crystal  case  theory  radial distance R of the 4 nearest Ga atoms from C [angstrom]  force constant k of the C–Ga stretch (4 nearest Ga atoms) [eV/Å²]
GaP  C_{P}, charge -1  r2SCAN  2.04  7.7